First-principles data

Calculations on Fe5CoNi in #160 (+1.5% (10-10) biaxial strain) with DFT (r2SCAN) yield a computed electronic band gap of 0.00 eV. With DD-RSH-CAM, we obtain for C20H12N4S4 in #15 (under an applied pressure of 1 GPa) a computed electronic band gap of 2.42 eV. Calculations on HfTiBr6 in #162 (ε_biax = +4.5% in the (11-20) plane, all other strains zero) with PBEsol+DMFT yield a max. long-lived d moment (PM state) of 1.768 μ_B and a maximum instantaneous local moment of a d shell of 2.022 μ_B. With hybrid DFT (HSE06), we obtain for Ti2WAl2 in #12 (+1.2% (001) biaxial strain) a computed electronic band gap of 0.00 eV.